DFT results

formula & case & method & remark & Ru interstitial/interstitialcy migration energy, [-111] direction [eV] & Ru interstitial/interstitialcy migration energy, [1-12] direction [eV] \\
\hline
Ru diffusion along the coincidence-site-lattice interface between Mo(110) and Ti-terminated TiN(111) & periodic interface cell with 14:13 surface cells, 0.8° between the lattices, TiN strain 0.2% × -2.7% & r²SCAN & this method missed its lab check; an idealized interface; may depend on the cell's width & 1.39 & 1.39 \\